DFT results

A two-dimensional crystal of AsBrPt [P3m1] (N = 3 layers) was studied in PBE (remark: doubtful: the smearing may have much effect on the result), where its IP equals 5.4 eV.

Within EAM (force field), the (100) surface of TaNi3 [Pmmn] (4.3 Å film) is found to have an E_surf of 2.1 J/m2.